Calculated properties

| compound | case | method | remark | O 1s BE (vs. E_vac of the adsorbate-free surface, one-point calibration to experiment) [eV] | O 1s binding energy shift relative to the substrate peak [eV] |
|---|---|---|---|---|---|
| dried a-SiO2 with strained, exposed Si atoms and 1.4 free OH groups per nm² | surface O atom (bonded to Si, and to Si of the adsorbate; 0.9 Å below the adsorbate-free surface's top heavy atom) beside reacted SiHMe3 (split into C3H9Si (on O) and H (on Si)), at a coverage of 0.69/nm² | HSE06 ΔSCF on r2SCAN+rVV10 geometries | its lab check passed, but had no case like this; one small patch, and a learned potential made the glass; the surface is metastable, as it has a lower form; other products may be lower | 537.39 | -0.77 |